Calculated properties

1. BaZn₂Ni in R3m, no. 160: DFT (PBEsol) lowest Γ-point phonon frequency excluding acoustic modes (imaginary reported as negative) 45.58 cm^-1
2. LuCuO₂ in R3̄m, no. 166, ε_biax = +2% in the (101̄0) plane: MACE-MPA-0 (machine-learned potential) lowest Γ-point phonon frequency excluding acoustic modes (imaginary reported as negative) 102.4 cm^-1
3. Rb₂NaZnF₆ in Fm3̄m, no. 225, using the K₂NaZnF₆ cell parameters: DFT (r2SCAN) lowest Γ-point phonon frequency excluding acoustic modes (imaginary reported as negative) 103.0 cm^-1
4. LaBiO₄ in I4₁/a, no. 88: DFT (r2SCAN) lowest Γ-point phonon frequency excluding acoustic modes (imaginary reported as negative) 58.47 cm^-1, mean high-frequency relative permittivity 5.017, n_∞ (orientational average) 2.240
5. RbTlBa₂Br₆ in R3, no. 146: DFT (PBEsol) lowest Γ-point phonon frequency excluding acoustic modes (imaginary reported as negative) 31.98 cm^-1, mean high-frequency relative permittivity 3.076, n_∞ (orientational average) 1.754, optical birefringence (extraordinary minus ordinary) -0.024
6. TiNbPt₆ in P4/mmm, no. 123: PET-MAD-S 1.6 (machine-learned potential) lowest Γ-point phonon frequency excluding acoustic modes (imaginary reported as negative) 78.50 cm^-1
7. PtSi₄C₄Sn in P3m1, no. 156: PET-OMat-S (machine-learned potential) lowest Γ-point phonon frequency excluding acoustic modes (imaginary reported as negative) 50.33 cm^-1
8. CrCu3As2 in P-4m2: PET-OMat-S (machine-learned potential) lowest Γ-point phonon frequency excluding acoustic modes (imaginary reported as negative) 76.89 cm^-1
9. Ga₄Al₂NSb₅ in P3m1, no. 156: DFT (PBEsol) lowest Γ-point phonon frequency excluding acoustic modes (imaginary reported as negative) -91.46 cm^-1
10. Ti₂N₂O in C2/m, no. 12, using the Hf₂N₂O cell parameters: DFT (r2SCAN) lowest Γ-point phonon frequency excluding acoustic modes (imaginary reported as negative) -206.0 cm^-1
11. K₂Li₄BiSb in Pmm2, no. 25: HISS lowest Γ-point phonon frequency excluding acoustic modes (imaginary reported as negative) 65.90 cm^-1
12. Mn₃ZnC in Pm3̄m, no. 221: MACE-MPA-0 (machine-learned potential) lowest Γ-point phonon frequency excluding acoustic modes (imaginary reported as negative) 141.9 cm^-1